When ZrNbMoPd [F-43m] is calculated with LDA, the density of states within about 0.2 eV of the Fermi energy is 0.784 states/eV per atom and the mean magnitude of the group velocity on the Fermi surface is 3.769 10⁵ m/s.